Computed values

* scacchite (MnCl$_{2}$) [R-3m]: rSCAN (remark: not the ground state) largest spin moment on one atom 4.480 μB